otherwise H-terminated 4H-SiC(000-1) with bilayer steps, reaction SiH2Cl* + H* → SiH2* + HCl(g) (elimination from an adsorbed fragment; the group's Cl leaves with the other site's H, and its Si atom bonds to that site) at two neighbouring atoms of a step's edge (Si-SiH2Cl and Si-H), surface cell area 2.62 nm² by transition-state theory on ωB97M-V//r2SCAN+rVV10 with a CCSD(T) cluster correction (remark: not checked against measurements) → log10 of the rate constant of crossing the barrier in s⁻¹ (1100 °C) 2.9, log10 of the rate constant of crossing the barrier in s⁻¹ (1350 °C) 4.6, log10 of the rate constant of crossing the barrier in s⁻¹ (1600 °C) 5.8
otherwise H-covered Si(001) with a (2×1) reconstruction, reaction PH2* + H* → PH* + H2(g) (elimination from an adsorbed fragment; the group's H leaves with the other site's H, and its P atom bonds to that site) at neighbouring atoms of two dimers in one row (Ge-PH2 and Ge-H), surface cell area 2.36 nm² by transition-state theory on HSE06-D3(BJ)//r2SCAN+rVV10 (remark: not checked against measurements; a spin crossing wasn't calculated) → log10 of the rate constant of crossing the barrier in s⁻¹ (400 °C) -1.0, log10 of the rate constant of crossing the barrier in s⁻¹ (600 °C) 2.7, log10 of the rate constant of crossing the barrier in s⁻¹ (800 °C) 5.0, log10 of the rate constant of crossing the barrier in s⁻¹ (1000 °C) 6.6
H-covered Si(001)-2×1 with unrebonded SB steps, reaction SnCl4(g) + H* → SnCl3* + HCl(g) (exchange with a surface group; the two bonds swap partners) at a surface Si atom at a step's edge, 4.73 nm² cell by transition-state theory on HSE06-D3(BJ)//r2SCAN+rVV10 (remark: not checked against measurements) → log10 of the rate constant of crossing the barrier in s⁻¹ (from the adsorbed state, 800 °C) 5.9, log10 of the rate constant of crossing the barrier in s⁻¹ (from the adsorbed state, 1000 °C) 7.1
CaF2(111) surface, ligand transfer F* + AlCl(CH3)2 → Cl* + AlF(CH3)2, which hands Cl to a top Ca atom (originally bonded to 7 F), surface unit cell of 1.52 nm² by transition-state theory on r2SCAN+rVV10 (remark: this method missed its lab check on barriers; a higher saddle may lie on the way; a lower path may exist; the products lie above the transition state) → log10 of the rate constant of crossing the barrier in s⁻¹ (from the adsorbed state, 150 °C) 1.7, log10 of the rate constant of crossing the barrier in s⁻¹ (from the adsorbed state, 250 °C) 3.8, log10 of the rate constant of crossing the barrier in s⁻¹ (from the adsorbed state, 350 °C) 5.2
clean (0001) surface of Ru, reaction OMe* + H* → MeOH (ligand's removal by adsorbed hydrogen; following MeOH → OMe* + H*), surface cell area 1.01 nm² by transition-state theory on rev-vdW-DF2//r2SCAN+rVV10 (remark: not checked against measurements) → log10 of the rate constant of crossing the barrier in s⁻¹ (100 °C) -4.6, log10 of the rate constant of crossing the barrier in s⁻¹ (200 °C) -0.7, log10 of the rate constant of crossing the barrier in s⁻¹ (300 °C) 1.8, log10 of the rate constant of crossing the barrier in s⁻¹ (400 °C) 3.6
clean (110) face of InAs, reaction Ga (adatom) + In (top layer) → Ga (top layer) + In (adatom) (an adatom's exchange into the top layer), surface cell area 1.57 nm² by transition-state theory on RPBE//r2SCAN+rVV10 (remark: not checked against measurements) → log10 of the rate constant of crossing the barrier in s⁻¹ (400 °C) 5.8, log10 of the rate constant of crossing the barrier in s⁻¹ (550 °C) 7.0, log10 of the rate constant of crossing the barrier in s⁻¹ (700 °C) 7.9
α-cristobalite SiO2(101) with 4.9 Si-H per nm², etch step (*O)3SiH + HF(g) + HF(g) → (*O)2SiHF + *OH + HF(g) (HF breaking the Si-O back bond, with a second HF as the proton's relay), 1.63 nm² cell by transition-state theory on r2SCAN+rVV10 (remark: this method missed its lab check on barriers) → log10 of the rate constant of crossing the barrier in s⁻¹ (from the adsorbed state, 25 °C) -1.8, log10 of the rate constant of crossing the barrier in s⁻¹ (from the adsorbed state, 250 °C) 3.7, log10 of the rate constant of crossing the barrier in s⁻¹ (from the adsorbed state, 600 °C) 6.5
RuAl(110) with 1.0 Br per nm² on the terrace, etch step *Al + *Br → AlBr(g) (the Al is an adatom, and takes Br from the terrace), surface unit cell of 1.00 nm² by transition-state theory on RPBE//r2SCAN+rVV10 (remark: not checked against measurements; its electronic state is in doubt; r2SCAN+rVV10's magnetism here may be an artefact; the products lie above the transition state) → log10 of the rate constant of crossing the barrier in s⁻¹ (25 °C) 6.8, log10 of the rate constant of crossing the barrier in s⁻¹ (250 °C) 9.3, log10 of the rate constant of crossing the barrier in s⁻¹ (600 °C) 10.6
(0001)-oriented β-Si3N4 capped with Cl and NH at respective areal densities of 6.0 and 6.0 per nm², etch step (*N)2(*NH)SiCl + HF(g) + HF(g) → (*N)2(*NH)SiF + HCl(g) + HF(g) (HF replacing Cl, with a second HF as the proton's relay), 1.50 nm² supercell by transition-state theory on HSE06-D3(BJ)//r2SCAN+rVV10 with a CCSD(T) cluster correction (remark: r2SCAN+rVV10 missed its lab check on barriers) → log10 of the rate constant of crossing the barrier in s⁻¹ (from the adsorbed state, 25 °C) -21.7, log10 of the rate constant of crossing the barrier in s⁻¹ (from the adsorbed state, 250 °C) -8.1, log10 of the rate constant of crossing the barrier in s⁻¹ (from the adsorbed state, 600 °C) -0.9
H-Ge(110) surface with each top Ge atom singly terminated, etch step (*Ge)(*GeH)2GeH + HF(g) + HF(g) → (*Ge)(*GeH)2GeF + HF(g) + H2(g) (HF replacing H, with a second HF as the proton's relay), 1.36 nm² supercell by transition-state theory on r2SCAN+rVV10 (remark: this method missed its lab check on barriers) → log10 of the rate constant of crossing the barrier in s⁻¹ (from the adsorbed state, 25 °C) -7.1, log10 of the rate constant of crossing the barrier in s⁻¹ (from the adsorbed state, 250 °C) 0.9, log10 of the rate constant of crossing the barrier in s⁻¹ (from the adsorbed state, 600 °C) 5.1
Mo(110) with a terrace F coverage of 0.9 nm⁻², etch step *MoO + *F → MoOF(g) (the Mo is an adatom, and takes F from the terrace), surface unit cell of 1.12 nm² by transition-state theory on r2SCAN+rVV10 (remark: not checked against measurements; a higher saddle may lie on the way; the products lie above the transition state) → log10 of the rate constant of crossing the barrier in s⁻¹ (25 °C) 7.3, log10 of the rate constant of crossing the barrier in s⁻¹ (250 °C) 9.7, log10 of the rate constant of crossing the barrier in s⁻¹ (600 °C) 11.0
otherwise H-covered Si(001) with a (2×1) reconstruction, reaction Si2H6(g) → SiH3* + SiH3* (dissociative adsorption; SiH3 goes to the Si atom and SiH3 to the Sn atom) at the two atoms of one dimer (bare Si and bare Sn), surface cell area 2.36 nm² by transition-state theory on rev-vdW-DF2//r2SCAN+rVV10 (remark: r2SCAN+rVV10 missed its lab check on barriers; one fragment hasn't reached its own site) → log10 of the rate constant of crossing the barrier in s⁻¹ (from the adsorbed state, 800 °C) 10.0, log10 of the rate constant of crossing the barrier in s⁻¹ (from the adsorbed state, 1000 °C) 10.4